First-principles data

When PoSe₃ (P2₁/m, no. 11) is calculated with optB86b-vdW, the magnetic moment is 0.00 μB per atom.
When Mn2CrO6 (P42/mnm) is calculated with r²SCAN+U, the magnetic moment is 0.00 μB per atom.